ωB97X-D3(BJ) run on gaseous PdH, name: palladium monohydride finished: Pd-H distance = 1.546 Å